At the PBEsol (partly with r2SCAN force constants) + T-matrix and Boltzmann transport level, In-site Sb in hexagonal InN (1×10²⁰ cm⁻³ of defects in the +2 charge state, neglecting phonon-carrier scattering) (remark: the same calculation in r2SCAN missed its lab check on dopants that give free carriers; the defect's scattering is probably a little low; the host's gap nearly or wholly closes in this functional) shows a ⟨τph-def⁻¹⟩ at 0.5 THz of 0.0071 ns⁻¹, a ⟨τph-def⁻¹⟩ at 1 THz of 0.12 ns⁻¹, a ⟨τph-def⁻¹⟩ at 1.5 THz of 0.64 ns⁻¹, a ⟨τph-def⁻¹⟩ at 2 THz of 2.5 ns⁻¹, a ⟨τph-def⁻¹⟩ at 3 THz of 17 ns⁻¹ and a ⟨τph-def⁻¹⟩ at 4 THz of 22 ns⁻¹.

At the HSE06-D3(BJ)//r2SCAN+rVV10 level, the reaction [C2H3O2]* + Mo(C6H6)2 → [C2H3O2]Mo(C6H6)* + C6H6 at a full inhibitor layer of acetic acid (bound by AcOH + OH* → C2H3O2* + H2O; 5.4 per nm²) on amorphous Al2O3 with 7.2 OH per nm² (1.11 nm² cell) (remark: not checked against measurements; a structure isn't fully relaxed; one patch of a glass that a learned potential made; the reference layer relaxed to a lower form; the slab has a lower form) shows a reaction energy between isolated reactants and isolated products of 1.50 eV.